Computed values

Q: What does LAK on r²SCAN geometries give for a Zn atom (bonded to 5 O; 2.73 Å from the defect) at interstitial H (charge -1; as a hydroxyl; nearest metals Zn at 2.4 Å, Ga at 2.5 Å, Zn at 2.6 Å, Ga at 2.7 Å and Zn at 2.7 Å) in In-Ga-Zn oxide (amorphous, 1:2:1 metal atomic ratio) (remark: such values missed their lab check; a learned potential made the glass; it may ionize in a larger cell; metals trap two of the electrons, and in HSE06 such forms are almost never as stable as charge +1)?
A: The ⁶⁷Zn C_Q is 16.4 MHz.

Q: What does r²SCAN ΔSCF on r²SCAN+rVV10 geometries give for a C atom (in C6H16HfN2; bonded to 3 H and C; C-C 1.52 Å) of the adsorbed product of the step O-H* + O-Hf(NEtMe)3* → (O)2Hf(NEtMe)2* + HNEtMe (earlier: Hf(NEtMe)4 binds at O-H and loses NEtMe as HNEtMe) on surface-hydroxylated m-HfO2(-111) (2.3 OH_t and 2.3 OH_br per nm²) (0.76 nm⁻² coverage) (remark: not checked against measurements; the product may have lower forms)?
A: The ΔBE(C 1s) vs. C bonded to 3 H and 1 C in Hf(NEtMe)4(g) is -0.14 eV, the initial-state part of the C 1s shift (relative to C bonded to 3 H and C in gaseous Hf(NEtMe)4) is 0.81 eV and the final-state (screening) part of the C 1s shift (relative to C bonded to 3 H and C in gaseous Hf(NEtMe)4) is -0.95 eV.

Task: estimate the G0W0@r²SCAN + r²SCAN relaxation energies result for an Ag-on-Zn substitution (Ag_{Zn}) in rhombohedral ZnInGaO4 (indium gallium zinc oxide) (R3m, #160) (remark: less sure for a partly filled d or f shell; the host's gap may be too narrow; not converged with the cell's size; not checked against measurements).
Answer: (0/+) level relative to the valence band maximum 1.40 eV and (−/0) level relative to the valence band maximum 2.56 eV

Q: What does r²SCAN+rVV10 give for rock salt AlN with Dy on 8.33% of the cation sites (stress-free, one quasi-random Al44Dy4N48 cell)?
A: The average Bader charge per Al atom is 2.53 e, the average Bader charge per Dy atom is 1.88 e and the average Bader charge per N atom is -2.48 e.